Simulation summary

We ran WC on the Sc_Zr defect in NbZrSi2 in Pmc21 (12.5% Sc) and found that its density of states within about 0.4 eV of the Fermi level is 0.470 states/eV per atom. When the Hf_Zr defect in MoZrN2 in P-6m2 (25% Hf) is calculated with DFT (r2SCAN), the density of states within about 0.4 eV of the Fermi level is 0.457 states/eV per atom. We ran r2SCAN+D3(BJ) on the neutral Au_i defect in Sn2AuSb2 in P-1 (30-atom cell) and found that its density of states within about 0.4 eV of the Fermi level is 0.390 states/eV per atom. When NiCoFeAl in I4/mmm is calculated with DFT-PBE, the density of states within about 0.4 eV of the Fermi level is 0.745 states/eV per atom, the spin polarisation near the Fermi level is -40.75 % and the largest spin moment on one atom is 2.649 μB. When SnSc3C in Pm-3m is calculated with DFT-PBE, the density of states within about 0.4 eV of the Fermi level is 0.453 states/eV per atom. We ran DFT-PBE on Al2Mg5 in C2/m and found that its density of states within about 0.4 eV of the Fermi level is 0.384 states/eV per atom. When the Pt_Ni defect in nickel monosilicide in Pmmn (1 in 16) is calculated with r2SCAN+SOC, the density of states within about 0.4 eV of the Fermi level is 0.279 states/eV per atom. We ran PBE+D3 on AlAg in P-6m2 and found that its density of states within about 0.4 eV of the Fermi level is 0.278 states/eV per atom. When the Ta_Sc defect in Fe2Sc in Fd-3m (1 in 8) is calculated with rev-vdW-DF2, the density of states within about 0.4 eV of the Fermi level is 0.890 states/eV per atom, the spin polarisation near the Fermi level is -0.54 %, the net spin moment of the cell is 21.15 μB and the largest spin moment on one atom is 1.607 μB. When VRuO4 in P21/c is calculated with DFT (r2SCAN), the density of states within about 0.4 eV of the Fermi level is 0.785 states/eV per atom. When a neutral Hf vacancy in HfZrTiN3 in P3m1 (24-atom cell) is calculated with optB88-vdW, the density of states within about 0.4 eV of the Fermi level is 0.323 states/eV per atom. We ran DFT (r2SCAN) on C14 Mn2Zr in P63/mmc and found that its density of states within about 0.4 eV of the Fermi level is 0.875 states/eV per atom, its spin polarisation near the Fermi level is 15.67 % and its largest spin moment on one atom is 2.253 μB. We ran DFT (r2SCAN) on the neutral Va_Cu defect (3-fold site) in hexagonal copper monosulfide (36-atom cell) and found that its density of states within about 0.4 eV of the Fermi level is 0.382 states/eV per atom. We ran DFT (r2SCAN) on Co substituting for Si (site 2 of 3) in Si5C in I-4m2 (1 in 45) (remark: doubtful: this method may have relaxed the cell to another structure than the given one) and found that its density of states within about 0.4 eV of the Fermi level is 0.149 states/eV per atom. When hcp zinc is calculated with MS2, the density of states within about 0.4 eV of the Fermi level is 0.203 states/eV per atom. When Ga4P3N in P-43m is calculated with revPBE (remark: doubtful), the density of states within about 0.4 eV of the Fermi level is 0.031 states/eV per atom. When NbSiC2 in P3m1 is calculated with DFT-PBE, the density of states within about 0.4 eV of the Fermi level is 0.293 states/eV per atom. When the Sb_Se defect (next to 2 Sn and 1 Zr) in SnZrSe4 in P2/m (1 in 16) is calculated with PBE+D3(BJ), the density of states within about 0.4 eV of the Fermi level is 0.280 states/eV per atom. We ran DFT (r2SCAN) on a sheet of NbWSe4 and found that its density of states within about 0.4 eV of the Fermi level is 0.447 states/eV per atom. When Nb3Ta2ZrN6 in Amm2 is calculated with DFT-PBE, the density of states within about 0.4 eV of the Fermi level is 0.283 states/eV per atom. We ran DFT-PBEsol on the Sc_Ta defect in W2TaSi6 in C2/m (1 in 5) and found that its density of states within about 0.4 eV of the Fermi level is 0.219 states/eV per atom. When the Ti_Nb defect (site 2 of 3) in Nb5TaN6 in P-6m2 (20% Ti) is calculated with DFT (LDA), the density of states within about 0.4 eV of the Fermi level is 0.317 states/eV per atom. We ran DFT-PBE on the Zr_Ta defect in tantalum phosphide in P-6m2 (under -1.2% of biaxial strain in the (0001) plane, 1 in 18) and found that its density of states within about 0.4 eV of the Fermi level is 0.220 states/eV per atom. We ran MS2 on W substituting for Ta in TaMoC2 in Imm2 (25% W) and found that its density of states within about 0.4 eV of the Fermi level is 0.449 states/eV per atom.